Calculated properties

| Compound | Symmetry | Case | Method | Remark | Result |
|---|---|---|---|---|---|
| non-crystalline In–Ga–Zn oxide with [In]:[Ga]:[Zn] = 4:2:3 | - | Ga atom (bonded to 4 O at 1.81 to 1.87 Å) (the higher in coupling of 2 such), undefected host, quenched structure no. 1 | HSE06 on r²SCAN geometries | such values missed their lab check; a learned potential made the glass | quadrupole coupling C_Q of ⁷¹Ga 13.5 MHz |
| three-step thermal ALD of RhAl on the Al/Rh-terminated (110) surface of RhAl with RhH(PF3)4, Al(N(CH3)2)3 and H2 dosed in that order | - | doses: 10 Pa for 2 s then 100 Pa for 10 s then 100 Pa for 10 s, with 5 s purges | a mean-field microkinetic model on RPBE//rev-vdW-DF2 (worse than guessing on published processes) | this model missed its lab check; growth from the precursor alone may be false; saturation is unsure, as dense layers rebuild the surface; the cycles deposit an excess of the co-reactant's metal, with solid Al4C3 favoured | net Al growth per cycle (400 °C) 1.1 atoms/nm²; net Rh growth per cycle (400 °C) 0.00 atoms/nm² |
| the Ni adatom on Si-terminated MnP-type NiSi(011) | - | ideal cut, lowest-energy termination | r2SCAN | this method missed its lab check on pure metals' adatoms; uses lower magnetic states in which it wasn't relaxed | migration barrier (along [100]) 0.98 eV; activation energy of diffusion, formation plus migration (along [100], stoichiometric crystal at 300 °C) 2.11 eV; migration barrier (across [100]) 0.67 eV; activation energy of diffusion, formation plus migration (across [100], stoichiometric crystal at 300 °C) 1.79 eV |
| OH-terminated amorphous Al2O3 (7.2 OH nm⁻²) | - | reaction O-[C4H12NSi]* + WCl5 → O-WCl4* + [C4H12NSi]Cl at a full inhibitor layer of bis(dimethylamino)dimethylsilane (bound by SiMe2(NMe2)2 + H* → SiC4H12N* + C2H7N; 1.8 per nm²), 1.11 nm² periodic slab, gas held at 10 Pa | transition-state theory on r²SCAN+rVV10 | not checked against measurements; from a constrained structure, not a true saddle; one patch of a glass that a learned potential made; the slab has a lower form; the true top may be higher; with estimated vibrations | Arrhenius activation energy of the reaction from the adsorbed state (400 °C) 0.41 eV; log10 of the prefactor of the reaction from the adsorbed state in s⁻¹ (400 °C) 13.2; log10 of the rate constant of the reaction from the adsorbed state in s⁻¹ (400 °C) 10.1; log10 of the reverse rate constant in s⁻¹ (400 °C) 7.9; log10 of the reaction probability per collision (400 °C) -2.1 |
| Rh⁺ + O2CH⁻ ion-pair channel in electron collisions with gas-phase Rh(O2CH) | - | - | PBE0-D3(BJ)//ωB97X-D3(BJ) | not checked against measurements; an atom's spin-orbit lowering may be too small | thermochemical threshold energy at 0 K 7.71 eV |
| Ga at the Σ9 (221)[1-10] symmetric tilt grain boundary in fcc Ag | - | one solute atom per 0.76 nm² | PBEsol | only its sign in r2SCAN was checked against measurements | Rice-Wang change in the work of separation per solute atom (negative if embrittling) (solute at its most stable site on either fracture surface) 0.05 eV |
| orthorhombic YSi | Cmcm | 0.2 atomic percent excess silicon | RPBE + dilute-defect thermodynamics | the same calculation in r2SCAN missed its lab check on diffusion in compounds | effective activation energy at 300 °C of diffusion by the Y interstitial, formation plus migration (along b) 8.93 eV |
| Ta at a Σ = 7 (321)[-111] symmetric tilt boundary in BCC Mo | - | solute concentration at the boundary of 1 atom/0.93 nm² | PBEsol | only its sign in r2SCAN was checked against measurements | Rice-Wang change in the work of separation per solute atom (negative if embrittling) (solute at its most stable site on either fracture surface) 0.20 eV |
| amorphous InGaZnO4 cooled from the melt at 270 K/ps | - | O atom (bonded to 1 In, 1 Ga and 1 Zn; 2.77 Å from the defect) at interstitial H (charge -1; as H on metal; nearest metals In at 1.8 Å, Zn at 2.1 Å, In at 2.8 Å, Ga at 3.1 Å and Zn at 3.3 Å) | LAK on r²SCAN geometries | such values missed their lab check; a learned potential made the glass; usually not the lowest form at this charge; includes a lasting rearrangement of the glass | quadrupole coupling C_Q of ¹⁷O -3.00 MHz |
| amorphous indium zinc oxide with an atomic In:Zn ratio of 5:1 | - | O atom (neighbours Zn at 2.02 Å (which has 5 O), In at 2.13 Å (5 O), In at 2.17 Å (6 O), In at 2.18 Å (6 O); 2.68 Å from the defect) at interstitial H (charge 0; as H on metal; nearest metals In at 2.0 Å, In at 2.1 Å, Zn at 3.1 Å, In at 3.2 Å and In at 3.5 Å) | r2SCAN | a learned potential made the glass; the structure isn't a minimum in HSE06; this form is never the stable one in HSE06 | isotropic ¹⁷O hyperfine coupling -10.5 MHz; principal ¹⁷O hyperfine value (smallest in size) -0.2 MHz; principal ¹⁷O hyperfine value (middle in size) -0.3 MHz; principal ¹⁷O hyperfine value (largest in size) -30.9 MHz |
| Si | - | Er(Si) center | r2SCAN | - | unpaired electrons outside 4f shells (charge +1) 0.0; unpaired electrons outside 4f shells (charge 0) 1; unpaired electrons outside 4f shells (charge -1) 0.0 |
| non-crystalline In–Ga–Zn oxide with [In]:[Ga]:[Zn] = 2:1:1 | - | O atom (bonded to 3 In and 1 Zn; 2.83 Å from the defect) at an O vacancy (charge +2; the missing O was bonded to 4 In; nearest metals In at 2.1 Å, In at 2.2 Å, In at 2.6 Å, In at 2.9 Å and In at 3.5 Å) | r2SCAN | such values missed their lab check; a learned potential made the glass | quadrupole coupling C_Q of ¹⁷O 2.92 MHz; field-gradient asymmetry η 0.83 |
| hydroxylated β-Ga2O3(010), with 5.8 terminal OH and 5.8 bridging OH per nm² | - | reaction OH* + MeSO3H → O3SMe* + H2O (surface group's replacement), 1.37 nm² cell | ωB97M-V//r²SCAN+rVV10 | not checked against measurements; no saddle was found; the barrier from the intact adsorbed state is unknown | overall barrier (largest rise from any state to a later one, desorption included) 0.74 eV |
| H2O(ads) on Ir(111) | - | - | r²SCAN+rVV10//rev-vdW-DF2 | the same calculation in rev-vdW-DF2 missed its lab check | adsorption energy (negative if bound) -0.70 eV |
| gas-phase reaction ZnH(CF3) → Zn(CF3) + H | - | - | a collision-limit estimate on ωB97M(2)//PBE0-D3(BJ) | not checked against measurements | log10 of an upper bound on the high-pressure rate constant in s⁻¹ (200 °C) -20.1; log10 of an upper bound on the high-pressure rate constant in s⁻¹ (300 °C) -13.7; log10 of an upper bound on the high-pressure rate constant in s⁻¹ (400 °C) -9.2 |
| gas-to-solid reaction forming one TiSi2(s) from TiBr4(g) and 2 SiH4(g), with 2 H2(g) and 4 HBr(g) as by-products | - | - | r²SCAN+rVV10//rev-vdW-DF2 | this method missed its lab check, putting depositions too far uphill | electronic reaction energy 3.13 eV; reaction free energy with each gas at 1 bar (200 °C) 1.35 eV; reaction free energy with each gas at 1 bar (300 °C) 1.01 eV; reaction free energy with each gas at 1 bar (400 °C) 0.66 eV |